Computed values

As measured, SnSe (Pnma) has a formation enthalpy of -94.1 kJ/mol, or -0.488 eV/atom (298 K). At the r2SCAN+rVV10 level, SnSe in I4mm shows a formation energy of -0.44 eV per atom.